We ran revPBE on Cs2W3O12Te (P6_3, #173) and found that its total (electronic + ionic) dielectric constant is 22.1.